Crystal	Space group	System	Theory	Density of states within about 0.4 eV of the Fermi energy [states/eV per atom]
Ba₄In₂O	P2₁/m	-	vdW-DF2	0.835
tetragonal Pt₃Al	P4/mbm	In at the Al position (In_Al), site fraction 1/8	r2SCAN	0.523